Calculations on nickel at the iridium position in SrCaIr2Si2 in P4mm, No. 99 (on 1 of 8 sublattice sites) with r2SCAN-L yield an average DOS within approximately ±0.4 eV of the Fermi level of 0.488 states/eV per atom.